First-principles data

Within PBEsol at r²SCAN's lattice, P incorporated on the Si sublattice paired with P incorporated on the Si sublattice (P_{Si}–P_{Si}) in zircon-type hafnium silicate (charge state 0, C1 symmetry) (remark: the structure may be metastable in r2SCAN) is found to have a mean distance from P to 4 O neighbours (for the defect's P with the shorter distance to its nearest O) of 1.549 Å and a mean distance from P to 3 O neighbours (for the defect's P with the longer distance to its nearest O) of 1.595 Å.